DFT results

crystal & case & theory & remark & shortest bond length of the O atom, to Ta [Å] \\
\hline
O_N in the TaN(001)/m-HfO2(001)/TaN(001) stack & within the electrode, d = 4.3 Å from interface 1, site with 6 Ta bonds, 7.5×10¹³ cm^-2 & r²SCAN & one site in one model & 2.22 \\